clean InAs(001)-β2(2×4), reaction H2(g) → H* + H* (dissociative adsorption) at the two atoms of one dimer (bare As and bare As), first-layer dimer, supercell area 2.96 nm²; r2SCAN+rVV10; TS bond distance H-As, shorter of the two bonds formed in the reaction 1.65 Å; TS bond distance H-As, longer of the two bonds formed in the reaction 1.73 Å; TS bond length of the H–H bond that is cleaved 1.26 Å; lower-bound estimate of the transition structure's imaginary frequency 1368 cm⁻¹